NaScPb2O6 (R3), Bi substituting for Pb (site 1 of 2), 1 in 6 by LDA (remark: doubtful: it includes the strain energy of another functional's geometry) → energy of substitution -0.12 eV
PbZnTe2, neutral Te vacancy (next to 3 Pb) in a sheet, 36-atom cell, from the pure elements by optPBE-vdW (remark: doubtful: it includes the strain energy of another functional's geometry) → defect formation energy 1.50 eV
LiGaSi2O6 (C2/c), (001) face, 7.4 Å film by HISS → calculated bandgap energy 4.94 eV
CaScZn4 (F-43m), Ag atom occupying a Zn lattice site, 1 in 16 by HSE06 → energy of substitution 0.11 eV
La6IrCoPt2 (R3), Ca atom occupying a La lattice site (site 2 of 2), 1 in 24 by r²SCAN → density of states within about 0.4 eV of the Fermi energy 0.739 states/eV per atom
Y6As2PTe3 (P-1), Se substituting for Te (site 2 of 2), 1 in 9 by r2SCAN+SOC (remark: doubtful: it includes the strain energy of another functional's geometry) → energy of substitution -0.79 eV
Sr2FeO3Br (P4/nmm), 2D form, 2 layers by r2SCAN+D3(BJ) → magnetization M 0.70 μ_B/atom
beta-Ca3N2, (10-10) face, 7.1 Å film by GGA-PBEsol → E_vac − E_CBM 2.20 eV
Gd3SnO (C222) by r²SCAN → density of states within about 0.4 eV of the Fermi energy 0.699 states/eV per atom, largest local magnetic moment (spin contribution) 7.135 μB
Sc6ZnTe2 (P-62m), Ti atom occupying a Sc lattice site (12-fold site), 1 in 18 by r2SCAN+SOC (remark: doubtful: it includes the strain energy of another functional's geometry) → energy of substitution 0.38 eV
ScAgTe2 (P-421m) by HSE06 → calculated widest band gap in the vicinity of the Fermi level 1.024 eV, calculated HOMO-LUMO energy gap ΔE_HL 1.024 eV
NbV2Mo (P4/mmm), (110) face, 6.5 Å film by HSE06 (remark: doubtful: it includes the strain energy of another functional's geometry) → surface energy 2.73 J/m^2
ScMnFe4 (F-43m), neutral Mn vacancy, 24-atom cell by PBEsol+DMFT → maximum dynamically screened moment of a d shell in the paramagnetic state 3.673 μB, largest equal-time local magnetic moment of any d shell 3.808 μB
Ca3Hg2As4 (C2/m) by r²SCAN → E_form -0.84 eV/atom
Cu2SiS3 (Fdd2), I substituting for S (site 3 of 3), 1 in 12 by WC → total magnetic moment per cell 0.991 μB, largest local magnetic moment (spin contribution) 0.250 μB
NbS (P3m1), Na substituting for Nb, 1 in 18 by HSE06 (remark: doubtful: the cell isn't fully relaxed) → density of states within about 0.4 eV of the Fermi energy 0.460 states/eV per atom
CoNi2 (P-3m1) by GGA-PBEsol → E_form 0.00 eV/atom
B4 MgSe, Si atom occupying a Se lattice site, 1 in 36 by r2SCAN+rVV10 → total magnetic moment per cell 2 μB, largest local magnetic moment (spin contribution) 0.758 μB
Pb2AsI (R3m), neutral Pb vacancy (6-fold site), 28-atom cell, from the pure elements by r²SCAN → defect formation energy 1.43 eV
BaCuAuP4 (Fdd2) by GGA-PBEsol (remark: doubtful: the gap is so narrow that the bands may be inverted) → average electron effective mass 0.23 m₀
Ba3Mg3Au6Zn2Cd (C2) by SevenNet-l3i5 (machine-learned potential) → volume per atom 25.6 Å^3/atom
Nb3Rh (Pm-3n), W substituting for Nb, 1 in 24 by r2SCAN-L (remark: doubtful: it includes the strain energy of another functional's geometry) → energy of substitution 0.55 eV
La4RhPd (P4/mcc), (101) surface, 9.5 Å film by r2SCAN+SOC → work function Φ 2.70 eV
Ti4V2C3N3 (P4mm), neutral vanadium vacancy (next to 5 C and 1 N), 48-atom cell, from the pure elements by HSE06 (remark: doubtful: it includes the strain energy of another functional's geometry) → defect formation energy 5.11 eV
CdZn3S2Te2 (Pm), neutral S vacancy (next to 2 Cd and 2 Zn), 32-atom cell by r²SCAN → mean outward NN displacement Δr around the defect -0.202 angstrom, maximum host-atom displacement 0.688 angstrom
HfPtPd2 (P4/mmm), neutral Hf vacancy, 32-atom cell, from the pure elements by r²SCAN → defect formation energy 4.02 eV
Zr3CoAl3Sn2 (P31m), neutral Al vacancy, 27-atom cell by r²SCAN → mean outward NN displacement Δr around the defect -0.036 angstrom, maximum host-atom displacement 0.174 angstrom
BiFeO3 (R-3), Sn atom occupying a Bi lattice site, 1 in 8 by vdW-DF-cx → calculated HOMO-LUMO energy gap ΔE_HL 0.000 eV
Ag2ZnSnS3Te (P1), I atom occupying a Te lattice site, 1 in 5 by r2SCAN+rVV10 (remark: doubtful: the moment doesn't fit the electron count, so bands are partly filled on this k-mesh) → total magnetic moment per cell 0.750 μB, largest local magnetic moment (spin contribution) 0.140 μB
Mg2Cd2S3Se (Cm), neutral Mg self-interstitial, 32-atom cell, from the pure elements by HSE06 (remark: doubtful: it includes the strain energy of another functional's geometry) → defect formation energy 1.45 eV
Cu8Si (I4/mmm), (110) face, 16.0 Å film by r²SCAN → ⟨d_NN⟩ 2.475 angstrom, film thickness (nucleus to nucleus) 14.04 angstrom, minimum interatomic distance 2.434 angstrom
TiV2N (P4/nmm), (100) surface, 4.5 Å film by HSE06 → work function Φ 3.50 eV